crystal	space group	functional	result
Th3Ni2B2C3	I4/mmm	r²SCAN	unscreened Drude plasma energy 3.99 eV; lowest unscreened intraband plasma energy over electric-field directions 2.32 eV; lowest volume plasmon energy Ep 15.65 eV; solar absorptance αs (opaque) 52 %; VLT (10 nm film) 27 %; hyperbolic bandwidth 0.00 eV
La2PtSn3	Pmm2, No. 25	r²SCAN	unscreened Drude plasma energy 2.65 eV; lowest unscreened intraband plasma energy over electric-field directions 2.23 eV; lowest volume plasmon energy Ep 12.41 eV; solar absorptance αs (opaque) 47 %; VLT (10 nm film) 27 %; hyperbolic bandwidth 0.00 eV
Y4Co7Si6	Im-3m	r²SCAN	unscreened Drude plasma energy 2.34 eV; lowest volume plasmon energy Ep 17.27 eV; plasmonic figure of merit −ε′/ε″ at 633 nm 0.03; solar absorptance αs (opaque) 47 %; VLT (10 nm film) 23 %; avg. Im ε_inter for λ from 800 to 2500 nm 26
ZrNbGa6	P4/mmm	r²SCAN	unscreened Drude plasma energy 3.41 eV; lowest unscreened intraband plasma energy over electric-field directions 3.06 eV; lowest volume plasmon energy Ep 15.67 eV; solar absorptance αs (opaque) 47 %; VLT (10 nm film) 15 %; hyperbolic bandwidth 0.00 eV
La2PdZn4Ge3	P-4m2	r²SCAN	unscreened Drude plasma energy 3.50 eV; lowest unscreened intraband plasma energy over electric-field directions 2.28 eV; lowest volume plasmon energy Ep 13.45 eV; solar absorptance αs (opaque) 45 %; VLT (10 nm film) 19 %; hyperbolic bandwidth 0.00 eV
SrCa2Ir	Cmcm, No. 63	r²SCAN	unscreened Drude plasma energy 2.85 eV; lowest unscreened intraband plasma energy over electric-field directions 2.66 eV; lowest volume plasmon energy Ep 6.14 eV; plasmonic figure of merit −ε′/ε″ at 633 nm 0.09; solar absorptance αs (opaque) 48 %; VLT (10 nm film) 35 %
Ba6MgAg5	Cmmm	r²SCAN	unscreened Drude plasma energy 3.55 eV; lowest unscreened intraband plasma energy over electric-field directions 3.35 eV; lowest volume plasmon energy Ep 6.60 eV; solar absorptance αs (opaque) 49 %; VLT (10 nm film) 43 %; hyperbolic bandwidth 0.00 eV
PuSb	Fm-3m, No. 225	r2SCAN+rVV10	unscreened Drude plasma energy 1.61 eV; lowest volume plasmon energy Ep 10.94 eV; solar absorptance αs (opaque) 60 %; VLT (10 nm film) 39 %; avg. Im ε_inter for λ from 800 to 2500 nm 16
Sr2Pt2Ge	C2/c, No. 15	r²SCAN	unscreened Drude plasma energy 2.80 eV; lowest unscreened intraband plasma energy over electric-field directions 1.85 eV; lowest volume plasmon energy Ep 11.98 eV; solar absorptance αs (opaque) 50 %; VLT (10 nm film) 32 %; hyperbolic bandwidth 0.00 eV
ordered Hf0.5Ti0.5Rh	P4/mmm, No. 123	r²SCAN	unscreened Drude plasma energy 5.81 eV; lowest unscreened intraband plasma energy over electric-field directions 5.25 eV; lowest volume plasmon energy Ep 12.56 eV; solar absorptance αs (opaque) 42 %; VLT (10 nm film) 28 %; hyperbolic bandwidth 0.00 eV
Mg3CuGa2	Ibam, No. 72	r²SCAN	unscreened Drude plasma energy 6.03 eV; lowest unscreened intraband plasma energy over electric-field directions 4.30 eV; lowest volume plasmon energy Ep 12.97 eV; plasmonic figure of merit −ε′/ε″ at 633 nm 0.22; solar absorptance αs (opaque) 27 %; VLT (10 nm film) 11 %
RhPt2Zn4	I4/mmm, No. 139	r²SCAN	unscreened Drude plasma energy 5.45 eV; lowest unscreened intraband plasma energy over electric-field directions 4.40 eV; lowest volume plasmon energy Ep 12.35 eV; plasmonic figure of merit −ε′/ε″ at 633 nm 0.18; solar absorptance αs (opaque) 39 %; VLT (10 nm film) 25 %